DFT results

1. Lu₄Hf₃O₁₂ (110) surface (P1̄, no. 2), 7.8 Å thick: r2SCAN+D3(BJ)-ATM conduction band minimum below the vacuum level 2.0 eV
2. IrPS3Se (C2/m), sheet, 2 layers: DFT-LDA conduction band minimum below the vacuum level 4.5 eV
3. Ba₂CdSb₂ (100) surface (Cmc2₁, no. 36), 9.7 Å thick: HSEsol conduction band minimum below the vacuum level 2.8 eV
4. CdSn₅Se₆ (010) surface (C2/m, no. 12), 18.8 Å thick: DFT (PBEsol) conduction band minimum below the vacuum level 4.2 eV